compound	symmetry	case	theory	result
SrInB2O6	R-3	Pb substituting for In, 1 in 4	vdW-DF-C09	electronic density of states near the Fermi level (within about 0.4 eV) 0.429 states/eV per atom
monoclinic Ta4CN (010)	C2/m	7.7 Å thick layer	r2SCAN+D3(BJ)	electronic density of states near the Fermi level (within about 0.2 eV) 0.621 states/eV per atom
trigonal Pb2SnS2Te (10-10)	P-3m1	7.4 Å thick layer	hybrid DFT (HSE06)	calculated energy band gap 1.79 eV
trigonal IrPd2Te6 (10-10)	P-31m	6.2 Å thick layer	DFT (LDA)	calculated energy band gap 0.00 eV
Ti2AgAl3	P3m1	-	EAM (force field)	lowest ω_opt(Γ) (< 0 if imaginary) 36.14 cm-1
monoclinic Mg3Hf2TaN6 (100)	C2/m	19.9 Å thick layer	hybrid DFT (HSE06)	vacuum work function 1.92 eV
monoclinic Y8Sb3Te4	C2/m	arsenic on the antimony site (As_Sb) (site 1 of 2), sublattice concentration 1/6	DFT (r2SCAN)	substitution energy -0.96 eV
cubic TiV2Ru (110)	F-43m	10.6 Å thick layer	DFT (LDA)	vacuum work function 4.26 eV